Calculated properties

compound; case; functional; remark; standard Gibbs energy change at 25 °C [kJ/mol]
aqueous conversion of [MoO2(C2H5O2)(OH)(H2O)] (distorted octahedral, singlet, ligand bound by 1 alcohol O and 1 alcohol OH, protonated at coordinated alcohol O) to [MoO2(C2H5O2)(OH)] (trigonal bipyramidal, singlet, ligand bound by 1 alcohol O and 1 alcohol OH, protonated at coordinated alcohol O); "balanced by liquid water; ligand, in any protonation state: ethylene glycol"; ωB97M-V/SMD//B3LYP-D4 with no outer waters; not checked against measurements; 0.5